First-principles data

electron-induced heterolytic cleavage GeH₂(PH₃) → GeH(PH₃)⁺ + H⁻ in the gas phase | CCSD(T)//ωB97X-D3(BJ) (remark: not checked against measurements) | 0 K thermochemical threshold energy: 8.98 eV
the gas-phase dissociative ionization e⁻ + GaMe3(CO) → GaMe2(CO) + CH3⁺ + 2 e⁻ | CCSD(T)//ωB97X-D3(BJ) (remark: not checked against measurements) | 0 K thermochemical threshold energy: 12.91 eV
gas-phase dissociative ionization e⁻ + SiMeCl2 → SiMeCl + Cl⁺ + 2 e⁻ | r2SCAN-D4//ωB97X-D3(BJ) (remark: not checked against measurements) | 0 K thermochemical threshold energy: 16.70 eV
gas-phase ion-pair formation e⁻ + nBuOH → nBu⁺ (rearranged) + OH⁻ + e⁻, parent molecule: 1-butanol | r2SCAN-D4//ωB97X-D3(BJ) (remark: not checked against measurements) | 0 K thermochemical threshold energy: 9.17 eV
gas-phase dissociative electron attachment e⁻ + SnMe3(O2CH) → SnMe3⁻ + O2CH | PBE0-D3(BJ)//ωB97X-D3(BJ) (remark: not checked against measurements) | 0 K thermochemical threshold energy: 2.60 eV
gas-phase dissociative electron attachment e⁻ + AgCl(PMe3) → Ag(PMe3)⁻ (as loosely held pieces) + Cl | ωB97M-V//ωB97X-D3(BJ) (remark: not checked against measurements) | 0 K thermochemical threshold energy: 3.75 eV
electron-induced loss of a singly charged hydrogen cation from gas-phase SnH₃(OH) leaving neutral SnH₂(OH) and 2 free electrons | r2SCAN-D4//ωB97X-D3(BJ) (remark: not checked against measurements) | 0 K thermochemical threshold energy: 16.61 eV
gas-phase EI fragmentation CF₃CH=CHCF₃ + e⁻ → [CF₃CHCCF₃]⁺ + H + 2e⁻, parent molecule: (E)-1,1,1,4,4,4-hexafluoro-2-butene | PBE0-D3(BJ)//ωB97X-D3(BJ) | 0 K thermochemical threshold energy: 14.52 eV
gas-phase dissociative ionization e⁻ + InCl3(NMe3) → InCl3⁺ + NMe3 + 2 e⁻ | ωB97M-V//ωB97X-D3(BJ) (remark: not checked against measurements) | 0 K thermochemical threshold energy: 12.60 eV
electron-attachment-induced cleavage of vapor-phase SnH(NH₂) into neutral Sn(NH₂) and the atomic hydrogen anion | CCSD(T)//ωB97X-D3(BJ) (remark: not checked against measurements) | 0 K thermochemical threshold energy: 1.98 eV
gas-phase dissociative ionization e⁻ + SeH(OiPr) → Se(OiPr)⁺ + H + 2 e⁻ | B2GP-PLYP-D3(BJ)//ωB97X-D3(BJ) (remark: not checked against measurements) | 0 K thermochemical threshold energy: 11.12 eV
the gas-phase dissociative electron attachment e⁻ + GeCl3(OH) → GeCl3 + OH⁻ | r2SCAN-D4//ωB97X-D3(BJ) (remark: not checked against measurements) | 0 K thermochemical threshold energy: 2.34 eV
gas-phase dissociative electron attachment e⁻ + HfCl2(NEt2) → HfCl2 + NEt2⁻ | PBE0-D3(BJ)//ωB97X-D3(BJ) (remark: not checked against measurements) | 0 K thermochemical threshold energy: 3.50 eV
gas-phase electron-impact dissociative ionization e + VOBr₃ → VBr₃⁺ + O + 2e | CCSD(T)//ωB97X-D3(BJ) (remark: not checked against measurements; some of this molecule's thresholds have a large triples correction) | 0 K thermochemical threshold energy: 14.75 eV
dissociative attachment process e + WHF₅ → H + WF₅⁻ in the gas phase | B2GP-PLYP-D3(BJ)//ωB97X-D3(BJ) (remark: not checked against measurements) | 0 K thermochemical threshold energy: -0.33 eV
gas-phase dissociative ionization e⁻ + SbH2(NEtMe) → SbH(NEtMe)⁺ + H + 2 e⁻ | r2SCAN-D4//ωB97X-D3(BJ) (remark: not checked against measurements) | 0 K thermochemical threshold energy: 9.17 eV
gas-phase ion-pair formation e⁻ + MoO2(OiPr) → MoO(OiPr)⁺ + O⁻ + e⁻ | B2GP-PLYP-D3(BJ)//ωB97X-D3(BJ) (remark: not checked against measurements) | 0 K thermochemical threshold energy: 12.59 eV
dissociative attachment process e + MoSCl₂ → Cl + MoSCl⁻ in the gas phase | CCSD(T)//ωB97X-D3(BJ) (remark: not checked against measurements; some of this molecule's thresholds have a large triples correction) | 0 K thermochemical threshold energy: 2.17 eV
the gas-phase dissociative ionization e⁻ + SnMe(NH2)3 → SnMe(NH2)2 + NH2⁺ + 2 e⁻ | PBE0-D3(BJ)//ωB97X-D3(BJ) (remark: not checked against measurements) | 0 K thermochemical threshold energy: 14.11 eV
the gas-phase dissociative electron attachment e⁻ + TaCl2Br3 → TaClBr3 + Cl⁻ | PBE0-D3(BJ)//ωB97X-D3(BJ) (remark: not checked against measurements) | 0 K thermochemical threshold energy: 0.04 eV
gas-phase dissociative electron attachment e⁻ + SnCl4(SMe2) → SnCl4⁻ + Me2S | PBE0-D3(BJ)//ωB97X-D3(BJ) (remark: not checked against measurements) | 0 K thermochemical threshold energy: -1.94 eV
the gas-phase dissociative electron attachment e⁻ + AuCl(C2H4) → AuCl⁻ + C2H4 | ωB97M-V//ωB97X-D3(BJ) (remark: not checked against measurements) | 0 K thermochemical threshold energy: -0.02 eV
gas-phase dissociative ionization e⁻ + MoCp2(NH2)2 → MoCp(NH2)2⁺ + Cp + 2 e⁻ | r2SCAN-D4//ωB97X-D3(BJ) (remark: not checked against measurements; a ground state's spin is unsure) | 0 K thermochemical threshold energy: 8.02 eV
gas-phase dissociative electron attachment e⁻ + ZnMe2(py) → ZnMe(py)⁻ (as loosely held pieces) + CH3, py: pyridine | B2GP-PLYP-D3(BJ)//ωB97X-D3(BJ) (remark: not checked against measurements) | 0 K thermochemical threshold energy: 2.41 eV